{"compound": "WC-type tantalum mononitride", "method": "r²SCAN", "net magnetization [μ_B/atom]": 0.0}
{"compound": "titanium vanadium chromium carbide Ti4VCrC6", "space_group": "#10", "method": "r²SCAN", "net magnetization [μ_B/atom]": 0.0}
{"compound": "rhombohedral Bi", "space_group": "R-3m", "method": "r2SCAN+rVV10", "net magnetization [μ_B/atom]": 0.0}
{"compound": "lead tetroxide (Pb3O4)", "space_group": "#114", "method": "r²SCAN", "net magnetization [μ_B/atom]": 0.0}